Simulation summary

OsPtP4 (osmium platinum phosphide) (space group P21, no. 4), element: Pt / harmonic phonons in HSE06 (as a correction to r²SCAN's) / HSE06-calculated single-axis √⟨u²⟩ of Pt at T = 0 K: 0.0251 Å / HSE06-calculated single-axis √⟨u²⟩ of Pt at T = 298 K: 0.048 Å